Calculated properties

ScAlN2 [Cm], on the lattice of ScGaN2 / GGA-PBE / calculated minimum direct band gap 2.930 eV
Nb2CoNiSi2 [R-3m], on the lattice of W2CoNiSi2 / AM05 / density of states N(E) averaged over approximately E_F ± 0.2 eV 0.895 states/eV per atom